crystal; space group; theory; shear modulus (Hill average) [GPa]; Young's modulus (Hill average) [GPa]; highest zone-centre vibration of the computed cell [cm⁻¹]; Poisson's ratio (Hill average); longitudinal speed of sound in a polycrystal [km/s]; transverse speed of sound in a polycrystal [km/s]
monoclinic ScTaO4; P21; MACE-MPA-0 (machine-learned potential); 93.44; 243.1; 792.4; 0.301; 6.766; 3.611